Calculated properties

With SevenNet-l3i5 (machine-learned potential), we obtain for Mn2CrSrF8 (space group No. 65) (remark: not the ground state; without LO-TO splitting) a highest zone-center phonon frequency of 443 cm⁻¹.
With HSE06, we obtain for a (110) slab of GaAuCa2 (space group No. 225) (film thickness 7.6 Å) (remark: doubtful: it includes the strain energy of another functional's geometry) a surface energy of 0.7 J/m².